r2SCAN predicts that Bi2Si6O15 in P63/m has a density of 4.28 g/cm³, an energy above competing phases of 25 meV/atom and a cohesive energy of 5.92 eV/atom.
r2SCAN predicts that intermetallic LuScCo2Ni2 in Imm2, no. 44 has a net magnetic moment of 0.37 μB/atom.
r2SCAN gives a (101) slab of yttrium aluminum silicide Y2AlSi2 in Immm, no. 71 a surface energy of 1.46 J/m2.
HSE06 gives CsKS3 in Cmc21 a calculated least direct gap of 2.63 eV.